- loss of CH$_{3}$C(CH$_{2}$)CH$_{3}$ from adsorbed Zr(CH$_{3}$C(CH$_{2}$)CH$_{3}$)Cl$_{3}$, giving ZrCl$_{3}$* + CH$_{3}$C(CH$_{2}$)CH$_{3}$* on Al-terminated D023-ZrAl$_{3}$(110): RPBE//rev-vdW-DF2 (remark: this method puts whole depositions too far uphill) reaction energy relative to isolated adsorbed species, without coadsorbate interactions 0.21 eV
- the reaction SiICH3* → CH3* + SiI* on Si-terminated Mo5Si3(110): RPBE//rev-vdW-DF2 (remark: not checked against measurements) reaction energy relative to isolated adsorbed species, without coadsorbate interactions 0.34 eV
- α-cristobalite SiO$_{2}$(101) surface with 4.9 single silanol groups/nm², reaction O-AlEt2* + N2H4 → O-AlEt(NHNH2)* + C2H6 (co-reactant's ligand exchange; following O-H* + AlEt3 → O-AlEt2* + C2H6; the grafted Al is bonded to one O and one OH of the surface), slab area 1.63 nm² per cell: RPBE//r2SCAN+rVV10 (remark: not checked against measurements) energy of reaction ΔE$_{r}$ (reactants and products both separated) -0.80 eV, reaction energy ΔE at the best site sampled, with reactants and products at infinite separation -1.25 eV, energy change on going from infinitely separated reactants to surface-bound products, before any desorb -0.46 eV, volatile by-product desorption energy -0.33 eV
- hydroxylated rutile SnO$_{2}$(110) at terminal and bridging OH coverages of 4.7 and 4.7 per nm², reaction O-H* + SnCl2 → O-SnCl* + HCl (first ligand exchange), periodic surface cell, 1.29 nm²: r2SCAN+rVV10 (remark: not checked against measurements; sensitive to the slab's thickness) E$_{rxn}$ (separated products vs. separated reactants) -0.10 eV, overall reaction energy at the best site found, separated reactants to separated products -0.55 eV, reaction energy excluding product desorption (separated reactants to adsorbed products) -0.63 eV, energy of desorption of the gaseous product 0.54 eV
- GeO$_{2}$ in the amorphous state, reaction Ge-O + HCl → Ge-Cl + H-O of one molecule with one Ge-O bond, attack on the Ge of an GeO4 unit at one 1.75 Å bond chosen for a low saddle point, leaving O shared by 2 Ge with a bridging angle of 119°: PBE0-D3(BJ) on r2SCAN+rVV10 geometries (remark: the same calculation in r2SCAN+rVV10 missed its lab check on reaction energies; a learned potential made the glass) energy of reaction from the separated gas molecule and glass, negative when energetically favored -0.34 eV
- Ga$_{2}$O$_{3}$ in the amorphous state, reaction Ga-O + HCl → Ga-Cl + H-O of one molecule with one Ga-O bond, one typical bond, r = 1.85 Å, θ(Ga–O–Ga) = 113°/130° to it, nearest neighbors of attacked Ga: 4 O, of leaving O: 3 Ga: r2SCAN on r2SCAN+rVV10 geometries (remark: the same calculation in r2SCAN+rVV10 missed its lab check on reaction energies; a learned potential made the glass; other bonds change too; the search is unsure in glasses with a metal; the molecule falls apart with no barrier; the attacked bond doesn't fully break; includes a lasting rearrangement of the glass) energy of reaction from the separated gas molecule and glass, negative when energetically favored 0.67 eV
- SiH$_{3}$CH$_{3}$* → SiH$_{2}$CH$_{3}$* + H* on Si-terminated TaSi$_{2}$(10$\bar{1}$2) with 11.8 Si/nm² preadsorbed, cell cross-section 1.53 nm^2: rev-vdW-DF2 (remark: not checked against measurements) reaction energy relative to isolated adsorbed species, without coadsorbate interactions -1.12 eV
- La$_{2}$Si$_{2}$O$_{7}$ in the amorphous state, reaction Si-O + H2S → Si-SH + H-O of one molecule with one Si-O bond, lowest obtained in a survey of bonds of the same type: PBE0-D3(BJ) on r2SCAN+rVV10 geometries (remark: the same calculation in r2SCAN+rVV10 missed its lab check on reaction energies; a learned potential made the glass; the search is unsure in glasses with a metal; the attacked bond doesn't fully break) energy of reaction from the separated gas molecule and glass, negative when energetically favored 0.41 eV
- the reaction AlClI3* → AlI3* + Cl* on Al/Cu-terminated θ-CuAl2(101): RPBE//rev-vdW-DF2 (remark: this method puts whole depositions too far uphill) reaction energy relative to isolated adsorbed species, without coadsorbate interactions -0.62 eV
- step in which adsorbed cyclo[CH(SiH$_{3}$)CHCHCHCH] gives up H to the mixed Ni/Si-terminated NiSi(010) surface (axes b < a < c), leaving cyclo[CH(SiH$_{2}$)CHCHCHCH]*: RPBE//rev-vdW-DF2 (remark: not checked against measurements) reaction energy relative to isolated adsorbed species, without coadsorbate interactions -0.42 eV
- CH$_{3}$OH* decomposition to CH$_{3}$O* + H* over Ru(10$\bar{1}$5) in the presence of coadsorbed ethylcyclopentadienyl (EtCp) at 1.8 nm⁻², cell cross-section 1.69 nm^2: r2SCAN+rVV10//rev-vdW-DF2 (remark: not checked against measurements) reaction energy relative to isolated adsorbed species, without coadsorbate interactions -1.17 eV
- monoclinic HfO$_{2}$($\bar{1}$11) hydroxylated to 2.3 terminal OH/nm² and 2.3 bridging OH/nm², reaction O-HfCl3* + O → O-HfOCl2* + Cl (ligand's substitution by a radical; following O-H* + HfCl4 → O-HfCl3* + HCl; the grafted Hf is bonded to two O and one OH of the surface), slab area 1.31 nm² per cell: r2SCAN+rVV10 (remark: not checked against measurements) energy of reaction ΔE$_{r}$ (reactants and products both separated) -0.49 eV
- clean Al(111), reaction Si2H6 → SiH3* + SiH3* (dissociative adsorption), periodic surface cell, 1.10 nm²: RPBE//r2SCAN+rVV10 (remark: not checked against measurements; other bonds change too) energy change on going from the separated reactants to the product 0.41 eV
- Al$_{3}$O$_{3}$N in the amorphous state, reaction Al-O + H2 → Al-H + H-O of one molecule with one Al-O bond, lowest obtained in a survey of bonds of the same type: rev-vdW-DF2 on r2SCAN+rVV10 geometries (remark: the same calculation in r2SCAN+rVV10 missed its lab check on reaction energies; a learned potential made the glass; the search is unsure in glasses with a metal; the attacked bond doesn't fully break) energy of reaction from the separated gas molecule and glass, negative when energetically favored 0.43 eV
- surface step H$_{2}$O* + I* → HI* + OH* on the Al/Cu-terminated (001) surface of η2-CuAl, indexed with b < c < a: RPBE//rev-vdW-DF2 (remark: not checked against measurements) reaction energy relative to isolated adsorbed species, without coadsorbate interactions 0.91 eV
- Al(CH$_{3}$)$_{3}$_ads + MoF$_{5}$_ads → Al(CH$_{3}$)$_{3}$F_ads + MoF$_{4}$_ads over Mo(110): optB88-vdW//rev-vdW-DF2 (remark: this method puts whole depositions too far uphill) reaction energy relative to isolated adsorbed species, without coadsorbate interactions -0.54 eV